Calculated properties

| formula | space group | theory | magnetization M [μ_B/atom] |
|---|---|---|---|
| Ag2MnHfS4 | Pm | r²SCAN+rVV10 | 0.00 |